Calculated properties

compound, space group, case, method, remark, result
Pb2HfTaO6, Fm-3m, -, DFT (PBE), -, density of states at the Fermi level 0.460 states/eV per atom
B2S2Te, I41md, at p = 1.5 GPa, DFT (PBE), -, volume 16.7 Å³/atom
MnI2, -, "isolated sheet, uniaxially strained by +2% along a shortest lattice vector", DFT (PBEsol), doubtful, mean electron effective mass 1.00 m_e
GeBiSbTe4, I-4m2, -, RPBE, -, volume 35.0 Å³/atom